Crystal; Symmetry; Theory; Remark; Excess enthalpy over a mechanical mixture of I41/amd ScPO₄ and I41/amd ScAsO₄ [meV per atom]
Sc₂AsPO₈; I-4m2; HSEsol; doubtful: it includes the strain energy of another functional's geometry; 5.460